{"compound": "BaGa2Se4", "space_group": "#66", "system": "I incorporated on the Se sublattice (I_Se) (site 1 of 2), 1-in-16 replacement", "method": "r2SCAN meta-GGA", "substitution energy [eV]": 1.64}
{"compound": "orthorhombic Cu2GeSe3", "system": "(010) face, t_film = 5.8 Å", "method": "r2SCAN meta-GGA", "mean distance to the nearest neighbour [Å]": 2.340, "distance between the film's outermost nuclei [Å]": 4.122, "shortest distance between two atoms [Å]": 2.334}